{"compound": "GeSiO3", "space_group": "R-3", "method": "rev-vdW-DF2", "lattice constant a [Å]": 4.666, "lattice constant c [Å]": 19.68, "density [g/cm³]": 3.993, "mean distance to the nearest neighbour [Å]": 1.827, "mean spacing of the layers [Å]": 6.561}